Compound, Symmetry, System, Theory, Remark, Result
Mg3Sn, -, "(0001) film, about 10 Å thick", LDA, doubtful, density of states N(E) averaged over approximately EF ± 0.2 eV 0.360 states/eV per atom
LaYTaNbO8, "C2, #5", -, RPBE, -, theoretical band gap Eg 3.69 eV
FePdSi4, "R-3m, #166", "Ag substitutional on Pd (Ag_Pd), 1 out of 4", PBEsol, -, substitutional energy 1.98 eV
4H hexagonal silver(0001), -, film thickness 7.1 Å, PBEsol, -, nearest-neighbor distance averaged over all atoms 2.852 Å; slab thickness between the outermost nuclei 4.667 Å; shortest interatomic contact 2.852 Å